{"formula": "H-doped ZnO (P63mc, 1.39% of O sites substituted, 5.9×10²⁰ cm⁻³)", "case": "periodic array of neutral dopants, at the undoped r2SCAN lattice, no spin-orbit coupling", "xc": "TASK on r2SCAN geometries", "remark": "the same calculation in HSE06 missed its lab check", "Fermi level with the valence band maximum set to zero [eV]": 2.858, "optical band gap widening [eV]": 0.885, "optical effective mass of the conduction electrons [m_0]": 0.431, "plasma energy Ep without background dielectric screening [eV]": 1.37}
{"formula": "aqueous cleavage of the Si-O bond of Si-OH at a corner of the cage Si4O6, whose other corners bear H (a cluster model of SiO2) by acid hydrolysis with H3O⁺", "case": "3 further explicit waters, etchant at 1 mol/L, associative path", "xc": "LC-ωPBE-D3(BJ)/SMD//B3LYP-D4", "remark": "this method missed its lab check; the change with temperature is unreliable; probably too high, as the hydronium must stay beside the bond", "decadic logarithm of the Eyring–Polanyi rate per bond in s⁻¹ at 80 °C with etchant at 1 mol dm⁻³": 0.5, "decadic logarithm of the Eyring–Polanyi rate per bond in s⁻¹ at 160 °C with etchant at 1 mol dm⁻³": 1.0}
{"formula": "gallium(III) arsenide (GaAs)", "case": "point defect C_i, neutral, 2 unpaired electrons", "xc": "HSE06", "remark": "its small supercell probably lowers the symmetry; from a small supercell, whose images affect the defect strongly; rough, as an atom is too loosely held to be harmonic", "C–As bond-stretching force constant (closest As atom among the neighbours of C and of its original site) [eV/Å²]": 20.0, "C–Ga stretching force constant for the 2 nearest Ga atoms among the neighbors of C and of its initial site [eV/Å²]": 11.2}
{"formula": "zinc-blende InP", "sg": "F-43m", "case": "Mg on In's site next to P on In's site, in its lowest form at each charge", "xc": "r2SCAN", "relaxation volume in charge state 0 [Å^3]": -14.0, "(dE_f/dε_∥)_min over orientations, (001) biaxial strain, tension positive, q = 0 [meV/%]": 46, "biaxial strain coefficient of the defect formation energy ((001) plane, tensile positive), highest value over all orientations, charge state 0 [meV/%]": 62, "minimum ∂E_form/∂ε over orientations, uniaxial tension along [110] with lateral relaxation, charge state 0 [meV/%]": -2, "rate of change of the formation energy with uniaxial-stress tensile strain along [110], q = 0, highest value over orientations [meV/%]": 57}